First-principles data

[r²SCAN+rVV10] PaSbS4 (C2/m): hole effective mass at 12° from the c axis = 0.38 m_e, hole effective mass along the b axis = 0.97 m_e, hole mass 12° off the bc-plane normal = 2.2 m_e
[DFT-r2SCAN] MgCaSe2 (R-3m): hole effective mass in the ab plane = 1.2 m_e, hole effective mass along [001] = 0.35 m_e
[r²SCAN+rVV10] PaEr2K2S6 (C2/m): mh at 4° to [100] = 30 m_e
[r²SCAN+rVV10] Np2YTl3Te6 (C2/m): hole effective mass along the b axis = 0.27 m_e, effective mass of holes at an angle of 7° to [101] = 0.29 m_e, effective mass of holes at an angle of 2° to [10−1] = 1.0 m_e
[r²SCAN+rVV10] cyclopentadienylzirconium tribromide (P-1): effective mass of holes at an angle of 14° to [111] = 2.1 m_e, effective mass of holes at an angle of 20° to [10−1] = 2.9 m_e, effective mass of holes at an angle of 13° to [1−11] = 5.2 m_e
[DFT-r2SCAN] SnRb4O4 (P-1): effective mass of holes at an angle of 12° to [110] = 4.0 m_e, effective mass of holes at an angle of 11° to [1−11] = 6.9 m_e, effective mass of holes at an angle of 21° to [10−1] = 19 m_e
[DFT-r2SCAN] KNaEuTaO5 (P4/nmm): hole effective mass in the ab plane = 3.9 m_e
[r²SCAN+U+rVV10] VO(HPO4)·4H2O (P-1): mh* (∥ a) = 2.5 m_e
[r²SCAN+rVV10] K2NpPuS4 (P2/m): hole effective mass along the b axis = 0.36 m_e, mh at 5° to [100] = 4.3 m_e, hole effective mass at 5° from the normal to the ab plane = 35 m_e
[DFT-r2SCAN] GaAg2YS4 (P1): mh at 7° to [100] = 0.67 m_e, effective mass of holes at an angle of 13° to [01−1] = 1.7 m_e, effective mass of holes at an angle of 19° to [111] = 6.2 m_e
[r²SCAN+rVV10] MnZrTe3 (P21/m): effective mass of holes at an angle of 13° to [10−1] = 0.73 m_e, hole effective mass along the b axis = 0.80 m_e, effective mass of holes at an angle of 13° to [101] = 1.9 m_e
[r²SCAN+rVV10] C8H2ClIN2S2Se2 (Pc): hole effective mass along the b axis = 1.9 m_e, mh at 3° to [100] = 11 m_e, hole effective mass at 3° from the normal to the ab plane = 49 m_e
[r²SCAN+rVV10] PuBa4Cl10 (I4/m): hole effective mass along [001] = 27 m_e
[r²SCAN+rVV10] Zn2TeSe (P3m1): hole effective mass in the ab plane = 0.50 m_e, hole effective mass along [001] = 1.9 m_e
[r²SCAN+rVV10] C14H10N2OS (Pc): hole effective mass along the b axis = 0.85 m_e, hole mass 17° off the bc-plane normal = 1.3 m_e
[DFT-r2SCAN] TaEuNa5P4 (Cc): hole effective mass at 3° from the normal to the ab plane = 28 m_e
[DFT-r2SCAN] PuTlO4 (P2_1/c): mh* (∥ a) = 2.2 m_e, hole effective mass along the b axis = 4.5 m_e, effective hole mass along the ab-plane normal = 8.1 m_e
[r²SCAN+U] CoCaGe2O6 (C2/c): hole effective mass along [001] = 5.7 m_e, hole effective mass along the b axis = 33 m_e
[DFT-r2SCAN] Li2MgPt2O6 (C2/m): mh at 11° to [100] = 1.2 m_e, hole effective mass along the b axis = 2.2 m_e, hole effective mass at 11° from the normal to the ab plane = 6.5 m_e
[r²SCAN+rVV10] HoCeCs2Se4 (P-3m1): hole effective mass in the ab plane = 24 m_e
[DFT-r2SCAN] Mo3Li2S4 (P1): effective mass of holes at an angle of 3° to [111] = 1.8 m_e, effective mass of holes at an angle of 20° to [01−1] = 2.8 m_e, effective mass of holes at an angle of 9° to [1−10] = 4.3 m_e
[DFT-r2SCAN] calcium wolframate (P2_1/c): hole effective mass at 5° from the c axis = 1.5 m_e, hole effective mass along the b axis = 1.9 m_e, hole mass 5° off the bc-plane normal = 5.9 m_e
[DFT-r2SCAN] BaZn2B2O6 (P-1): effective mass of holes at an angle of 26° to [101] = 2.0 m_e, effective mass of holes at an angle of 4° to [11−1] = 5.2 m_e, effective mass of holes at an angle of 23° to [1−1−1] = 10 m_e
[DFT-r2SCAN] LiNa3P2O7 (C222_1): hole effective mass along [001] = 7.1 m_e, mh* (∥ a) = 11 m_e, hole effective mass along the b axis = 16 m_e
[DFT-r2SCAN] Ti2Sr3O5F4 (I4/mmm): hole effective mass in the ab plane = 0.97 m_e
[DFT-r2SCAN] CuTb2RbS4 (Cmcm): mh* (∥ a) = 0.52 m_e, hole effective mass along [001] = 1.7 m_e, hole effective mass along the b axis = 5.3 m_e
[DFT-r2SCAN] GaNa2F5 (Cmcm): hole effective mass along [001] = 4.0 m_e, hole effective mass along the b axis = 22 m_e
[DFT-r2SCAN] NpCo2Ag2S6 (C2/m): effective mass of holes at an angle of 10° to [101] = 0.94 m_e, hole effective mass along the b axis = 1.2 m_e, effective mass of holes at an angle of 3° to [10−1] = 4.7 m_e
[r²SCAN+U] cobalt(III) phosphate (C222_1): mh* (∥ a) = 2.7 m_e, hole effective mass along [001] = 3.1 m_e, hole effective mass along the b axis = 4.5 m_e
[r²SCAN+U] potassium vanadyl phosphate (P2_12_12_1): hole effective mass along the b axis = 17 m_e, hole effective mass along [001] = 44 m_e
[r²SCAN+rVV10] CuC3N3H4Cl (P-1): effective mass of holes at an angle of 16° to [10−1] = 9.4 m_e, effective hole mass along a direction 11 degrees from the crystallographic b axis = 11 m_e
[DFT-r2SCAN] sodium barium niobate (P4bm): hole effective mass in the ab plane = 9.8 m_e, hole effective mass along [001] = 1.1 m_e